We ran PET-OMat-S (machine-learned potential) on NiTiSi2 (space group P4/mmm) ((001) in-plane biaxial strain of +3%, no out-of-plane cell relaxation) and found that its E_strained − E_unstrained is 21.64 meV atom⁻¹ and its average in-plane stress (tensile positive) is 8.340 GPa.
We ran rev-vdW-DF2 on ordered Sn0.5Ge0.5S0.5Te0.5 (space group R3m) ([1-100], [0001] shear strain component = +3.38%) and found that its E_strained − E_unstrained is 3.148 meV atom⁻¹ and its shear stress σs is 1.135 GPa.